Simulation summary

According to r2SCAN with semicore states, an O atom (bonded to 1 In and 2 Ga at 1.85 to 2.18 Å) in low-density a-InGaZnO₄ (ρ = 5.24 g/cm³) (pristine, quenched model 4) (remark: such values missed their lab check; a learned potential made the glass) has a quadrupole coupling C_Q of ¹⁷O of 6.18 MHz.